polar orthorhombic HfO2 (space group 29) with cation-site Ba at 3.12% and compensating O vacancies on 1.56% of the O sublattice ((111) layer strained biaxially by -1%, random alloy modelled by a single Hf31BaO63 SQS, no domain walls, long axis as 1 and polarization direction as 3, fluorite taken as the nonpolar reference) was studied in r2SCAN+rVV10, where its clamped-ion e33 equals 0.58 C/m², its internal-strain term of e33 equals -2.21 C/m² and its clamped-ion elastic stiffness C33 equals 449 GPa. polar orthorhombic (Pca21) ZrO2 with N on 3.12% of the anion sites and compensating vacancies on 1.56% of the O sites ((001) thin film biaxially strained by -2%, Zr32O61N2 simulation cell, single-domain state, x_1 along the long axis, x_3 along P measured from fluorite) was studied in r2SCAN+rVV10 (remark: functionals disagree widely), where its clamped-ion e33 equals 0.67 C/m² and its internal-strain term of e33 equals -1.28 C/m². polar orthorhombic (Pca21) ZrO2 with Ga on 12.5% of the cation sites and F on 6.25% of the anion sites (at zero stress, single quasirandom Zr28Ga4O60F4 supercell without domain walls, tensor axes: 1 long axis, 3 along P (P = 0 in fluorite)) was studied in r2SCAN+rVV10 (remark: functionals disagree widely), where its clamped-ion e33 equals 0.50 C/m² and its internal-strain term of e33 equals -2.05 C/m². Within r2SCAN+rVV10, Ga0.75Sc0.25N (wurtzite), In content 12.5% of cation sites (zero stress, one Ga30Sc12In6N48 special quasirandom structure (SQS), single-domain) is found to have a clamped-ion e33 of -0.87 C/m², an internal-strain term of e33 of 2.40 C/m² and a clamped-ion elastic stiffness C33 of 365 GPa. polar orthorhombic (Pca21) HfO2 with Mg on 3.12% of the cation sites and compensating vacancies on 1.56% of the O sites ((001) film at 0% biaxial strain, one quasi-random Hf31MgO63 cell, single domain, axis 1 the long one and 3 along the polarization as counted from fluorite) was studied in r2SCAN+rVV10, where its clamped-ion e33 equals 0.58 C/m², its internal-strain term of e33 equals -1.83 C/m² and its clamped-ion elastic stiffness C33 equals 448 GPa. Within r2SCAN+rVV10, GaN (wurtzite), La content 25% of cation sites (zero stress, one Ga36La12N48 special quasirandom structure (SQS), single-domain) is found to have a clamped-ion e33 of -0.98 C/m², an internal-strain term of e33 of 2.00 C/m² and a clamped-ion elastic stiffness C33 of 337 GPa. Within r2SCAN+rVV10, wurtzite-type AlN containing O at 6.25% of anion sites and charge-balancing cation vacancies at 2.08% of cation sites (unstrained single-domain Al47N45O3 supercell) is found to have a clamped-ion e33 of -0.42 C/m², an internal-strain term of e33 of 1.89 C/m² and a clamped-ion elastic stiffness C33 of 460 GPa. Within r2SCAN+rVV10, AlN (wurtzite), Sc content 33.3% of cation sites ((0001) film, +1% biaxial strain, one Al32Sc16N48 SQS, single-domain) is found to have a clamped-ion e33 of -0.43 C/m², an internal-strain term of e33 of 3.33 C/m² and a clamped-ion elastic stiffness C33 of 350 GPa. Within r2SCAN+rVV10, wurtzite-type AlN with zinc substituted on 8.33% and zirconium on 8.33% of the cation sites ((0001) film, +1% biaxial strain, one Al40Zn4Zr4N48 SQS, single-domain) is found to have a clamped-ion e33 of -0.48 C/m², an internal-strain term of e33 of 2.46 C/m² and a clamped-ion elastic stiffness C33 of 421 GPa. Within r2SCAN+rVV10, wurtzite-type GaN with zinc substituted on 4.17% and zirconium on 4.17% of the cation sites (zero stress, one Ga44Zn2Zr2N48 special quasirandom structure (SQS), single-domain) is found to have a clamped-ion e33 of -0.90 C/m², an internal-strain term of e33 of 1.82 C/m² and a clamped-ion elastic stiffness C33 of 446 GPa. wurtzite GaN with La on 16.7% of the cation sites (stress-free, one quasi-random Ga40La8N48 cell, single domain) was studied in r2SCAN+rVV10, where its clamped-ion e33 equals -0.98 C/m², its internal-strain term of e33 equals 1.89 C/m² and its clamped-ion elastic stiffness C33 equals 371 GPa. Within r2SCAN+rVV10, polar orthorhombic (Pca21) ZrO2 with Ge on 6.25% of the cation sites ((111) film at +2% biaxial strain, one quasi-random Zr30Ge2O64 cell, single domain, axis 1 the long one and 3 along the polarization as counted from fluorite) (remark: the polar phase is strongly distorted) is found to have a clamped-ion e33 of 0.52 C/m², an internal-strain term of e33 of -2.65 C/m² and a clamped-ion elastic stiffness C33 of 425 GPa.